## gas-phase reaction ZrCpCl3 → ZrCl3 + Cp
PBE0-D3(BJ) results
shortest Zr-C distance to the leaving ligand in the reactant: 2.486 Å
longest Zr-C distance to the leaving ligand in the reactant: 2.494 Å
total Wiberg-Mayer bond order to the leaving ligand: 1.30
Bader charge on the leaving ligand in the reactant: -0.38 e
electronic dissociation energy to unrelaxed fragments: 477 kJ/mol